DFT results

According to optB86b-vdW, tetragonal IrFeYSi$_{2}$ (space group I$\bar{4}$m2) (+2% biaxial strain in the (001) plane, other dimensions held) has a density of states within about 0.2 eV of the Fermi level of 0.430 states/eV per atom. At the CAM-B3LYP level, tetragonal ordered Mg$_{0.25}$Cd$_{0.75}$S (space group I$\bar{4}$2m) shows a calculated band gap of 5.29 eV. According to PBEsol+DMFT, FePt2Ag (space group P4/mmm) has a largest lasting moment of a d shell in the paramagnet of 2.669 μB and a largest instantaneous moment of a d shell of 2.877 μB. According to HSE12s, cubic Sn$_{12}$Cr (space group Im$\bar{3}$) has a net moment of 0.33 μB/atom. At the WC level, tetragonal RhNiTi$_{4}$ (space group P4/mmm) (-3% biaxial strain in the (001) plane, other dimensions held) (remark: doubtful: the average over energy may be far from the value at the Fermi level itself, and can even change the other way) shows a density of states within about 0.2 eV of the Fermi level of 0.653 states/eV per atom. At the rVV10 level, cubic AlIr$_{2}$Ti (space group Fm$\bar{3}$m) shows a density of states within about 0.2 eV of the Fermi level of 1.303 states/eV per atom and a mean Fermi velocity of 1.965 10⁵ m/s. At the DFT-r2SCAN level, 8H-ZnS (space group P63mc) shows a calculated smallest direct gap of 2.737 eV. As measured, it has a band gap of 3.83 eV (8H). At the DFT (LDA) level, trigonal In$_{2}$PdNi$_{2}$ (space group P3m1) shows a density of states within about 0.2 eV of the Fermi level of 0.539 states/eV per atom. According to SOGGA11-X, hexagonal CsBrF$_{2}$ (space group P6$_{3}$/mmc) (on the lattice of CsIF2) has a calculated smallest direct gap of 7.005 eV. According to DFT-PBEsol, monoclinic V$_{2}$Sr$_{3}$O$_{8}$ (space group C2) (-1.6% biaxial strain in the (001) plane) has a longest distance from V to its first shell of neighbours of 1.711 Å and a strain normal to the (001) plane of 1.080 %. At the AM05 level, tetragonal AlLuZnSe$_{4}$ (space group I$\bar{4}$) shows a calculated smallest direct gap of 2.787 eV. According to DFT-HSE06, tetragonal Ga$_{2}$CuPtSr (space group P4/nmm) (+1.5% biaxial strain in the (001) plane, other dimensions held) has a calculated band gap of 0.00 eV. According to PET-OMat-S (machine-learned potential), SrMg2Cd2 (space group I4/mmm) has a volume of 28.0 Å³/atom. According to DFT-HSE06, Fe5Co2Pd (space group R3m) has a calculated band gap of 0.00 eV. At the PBEsol+D3(BJ) level, rhombohedral PbLa$_{2}$I$_{2}$ (space group R$\bar{3}$m) (+1% biaxial strain in the (001) plane, other dimensions held) shows a calculated smallest direct gap of 0.444 eV. According to WC, trigonal WMnPbO$_{6}$ (space group P312) has a net moment of 0.33 μB/atom. According to evGW0@r2SCAN, monoclinic AlTlPAs (space group Cm) (on the lattice of InAlPAs) has a calculated band gap of 1.10 eV. According to DFT-PBEsol, trigonal Cu$_{2}$AgNi$_{3}$ (space group P3m1) has a net moment of 0.19 μB/atom. According to DFT-PBEsol, tetragonal Al$_{2}$Li$_{5}$Ca$_{2}$ (space group P4/mmm) has an energy of formation of 0.01 eV/atom. According to DFT-PBEsol, LiScSn2O6 (space group R3) has a density of 5.558 g/cm³, a mean distance to the nearest neighbour of 2.045 Å, a lattice constant a of 5.312 Å, a lattice constant c of 14.13 Å and a mean distance from the Sn site to its 6 nearest neighbours of 2.085 Å. According to LDA (VWN), cubic Ba$_{2}$LiO$_{6}$Br (space group Fm$\bar{3}$m) has a calculated band gap of 0.49 eV. At the DFT-PBEsol level, tetragonal InPd$_{7}$ (space group I4/mmm) (at 7.5 GPa) shows a volume of 14.5 Å³/atom. At the PBEsol+SOC level, Hg2Mn2SeTe3 (space group P3m1) shows a net moment of 1.24 μB/atom. According to DFT-r2SCAN, trigonal Cd$_{6}$TeS$_{5}$ (space group P31m) (remark: without LO-TO splitting) has a top optical phonon of 289 cm-1. According to DFT-PBEsol, ZnAl2S2TeSe (space group P1) has a volume of 23.6 Å³/atom. At the DFT-r2SCAN level, orthorhombic CuAl$_{3}$W$_{10}$Ti$_{2}$ (space group Fmm2) (+3% biaxial strain in the (001) plane) shows a volume of 15.9 Å³/atom. According to DFT-HSE06, Ca2SiS4 (space group P21/m) has an energy of formation of -1.61 eV/atom. According to DFT-PBEsol, monoclinic NbV$_{2}$TiO$_{8}$ (space group P2/m) (at 5 GPa) has a density of states within about 0.4 eV of the Fermi level of 0.502 states/eV per atom, a spin polarisation near the Fermi level of 82.14 % and a largest spin moment on one atom of 1.206 μB. According to GLLB-SC, orthorhombic ordered MgS$_{0.25}$Se$_{0.75}$ (space group Amm2) (+2.4% biaxial strain in the (001) plane) has a mean electron mass of 0.26 m_e. According to DFT-r2SCAN, tetragonal BiIn (space group P4/mmm) (at 2 GPa) has a lattice constant a of 3.367 Å, a lattice constant c of 5.050 Å, a density of 9.390 g/cm³, a mean distance to the nearest neighbour of 3.367 Å, a shortest distance from Bi to its first shell of neighbours of 3.367 Å and a longest distance from Bi to its first shell of neighbours of 3.471 Å. According to PBEsol+DMFT, tetragonal PdLaGeN (space group P4/nmm) has a largest lasting moment of a d shell in the paramagnet of 0.016 μB, a largest instantaneous moment of a d shell of 0.737 μB and a mass enhancement of the quasiparticles of 1.012. At the DFT (LDA) level, tetragonal AlIrZrBe (space group P$\bar{4}$2m) shows a density of states within about 0.4 eV of the Fermi level of 0.366 states/eV per atom.